{"formula": "tetragonal AlIr2W(110)", "sg": "P4/mmm, #123", "case": "10.0 Å thin film", "xc": "SCAN+rVV10", "calculated bandgap [eV]": 0.0}